Zn2CrF6 (space group P21/c); r2SCAN+U and HSE06; electronic permittivity: 2.28; ionic permittivity: 4.06; refractive index: 1.51; birefringence: 0.055; reflectance below the gap: 0.041; electronic polarisability: 8.06 Å³ per formula unit
ScAsO3 (space group R3m); HSE06; electronic permittivity: 3.52; refractive index: 1.88; birefringence: 0.108; reflectance below the gap: 0.093; electronic polarisability: 7.91 Å³ per formula unit
AgV4O10 (space group P1); HSE06; electronic permittivity: 5.22; refractive index: 2.29; birefringence: 0.465; reflectance below the gap: 0.153; electronic polarisability: 26.2 Å³ per formula unit
CsAsOF4 (space group P21/c); r2SCAN; electronic permittivity: 2.18; ionic permittivity: 2.99; refractive index: 1.48; birefringence: 0.037; reflectance below the gap: 0.037; electronic polarisability: 7.98 Å³ per formula unit
Ho2CF2 (space group P-3m1); r2SCAN; electronic permittivity: 6.15; ionic permittivity: 19.9; refractive index: 2.48; birefringence: 0.618; reflectance below the gap: 0.181; electronic polarisability: 10.8 Å³ per formula unit
SrLaMnSbO6 (space group Pc); r2SCAN+U and HSE06; electronic permittivity: 4.02; ionic permittivity: 14.6; refractive index: 2.01; birefringence: 0.018; reflectance below the gap: 0.112; electronic polarisability: 15.9 Å³ per formula unit
HgZn2S3 (space group Fdd2); r2SCAN; electronic permittivity: 6.40; ionic permittivity: 5.33; refractive index: 2.53; birefringence: 0.028; reflectance below the gap: 0.188; electronic polarisability: 19.8 Å³ per formula unit
Ba2InTaO6 (space group Fm-3m); HSE06; electronic permittivity: 4.15; refractive index: 2.04; birefringence: 0.000; reflectance below the gap: 0.117; electronic polarisability: 17.5 Å³ per formula unit